[HISS] monoclinic hafnia (space group P2_1/c), complex of substitutional Al on the Hf site and substitutional Al on the Hf site, net spin 1 μB at charge +1 and 0 μB at charge 0 (remark: the same atoms are lower as another defect; the host also self-traps holes; such values missed their lab check): vertical optical ionization energy, hole to the valence band, initial charge state +1 = 3.03 eV